Crystal & Space group & Case & Functional & Remark & Result \\
\hline
NaSr2LaS4 & P2/m, No. 10 & neutral strontium vacancy (V_Sr) (site 1 of 2), 32-atom supercell & N12 & doubtful: the moment doesn't fit the electron count, so bands are partly filled on this k-mesh & total magnetic moment per cell 1.642 Bohr magnetons; maximum atom-resolved spin moment 0.231 Bohr magnetons \\
cubic BZO & - & hafnium-on-barium substitution (Hf_Ba), 1-in-8 replacement & PBEsol & doubtful: the moment doesn't fit the electron count, so bands are partly filled on this k-mesh & total magnetic moment per cell 1.069 Bohr magnetons; maximum atom-resolved spin moment 0.250 Bohr magnetons \\
LaNiO6At & P312, No. 149 & neutral native lanthanum interstitial (La_i), 27-atom supercell & LDA+U & - & total magnetic moment per cell 3 Bohr magnetons; maximum atom-resolved spin moment 0.867 Bohr magnetons \\
ordered Mg0.75Hg0.25S & Cmmm, No. 65 & arsenic-on-sulfur substitution (As_S) (next to 2 Hg and 4 Mg), 1-in-16 replacement & optPBE-vdW & doubtful & total magnetic moment per cell 0.241 Bohr magnetons; maximum atom-resolved spin moment 0.038 Bohr magnetons \\
NaSrLaF6 & P3, No. 143 & oxygen-on-fluorine substitution (O_F) (next to 8 F, 1 La, 1 Na and 2 Sr), doped with 8.33% oxygen & PBEsol+D3 & - & total magnetic moment per cell 1 Bohr magnetons; maximum atom-resolved spin moment 0.929 Bohr magnetons \\
TiGeSe6 & P-1, No. 2 & vanadium-on-titanium substitution, 1-in-4 replacement & LDA & - & total magnetic moment per cell 1 Bohr magnetons; maximum atom-resolved spin moment 1.149 Bohr magnetons \\
NbCoTe2 & P3m1 & neutral Co-on-Nb antisite, 36-atom cell & rVV10 & doubtful: the moment doesn't fit the electron count, so bands are partly filled on this k-mesh & total magnetic moment per cell 3.75 Bohr magnetons; maximum atom-resolved spin moment 1.927 Bohr magnetons \\
ε-indium monoselenide & P-6m2, No. 187 & phosphorus-on-selenium substitution (P_Se) (site 1 of 2), 1-in-16 replacement & rev-vdW-DF2 & doubtful: the moment doesn't fit the electron count, so bands are partly filled on this k-mesh & total magnetic moment per cell 0.555 Bohr magnetons; maximum atom-resolved spin moment 0.050 Bohr magnetons \\
Fe7GaN2 & Fm-3m, No. 225 & neutral nitrogen vacancy (V_N), 40-atom supercell & PBEsol & doubtful & total magnetic moment per cell 45.33 Bohr magnetons \\
β-bismuth tantalate & - & zinc-on-bismuth substitution (Zn_Bi) (site 2 of 2), 1-in-4 replacement & WC & doubtful: the moment doesn't fit the electron count, so bands are partly filled on this k-mesh & total magnetic moment per cell 0.820 Bohr magnetons; maximum atom-resolved spin moment 0.133 Bohr magnetons \\
AgCu2PS4 & Pmn2_1, No. 31 & bromine-on-sulfur substitution (Br_S) (site 1 of 3), 1-in-16 replacement & vdW-DF2 & - & total magnetic moment per cell 1 Bohr magnetons; maximum atom-resolved spin moment 0.250 Bohr magnetons \\
chalcopyrite magnesium silicon arsenide & - & tin-on-arsenic substitution (Sn_As), doped with 5% tin & r2SCAN & - & total magnetic moment per cell 1 Bohr magnetons; maximum atom-resolved spin moment 0.202 Bohr magnetons \\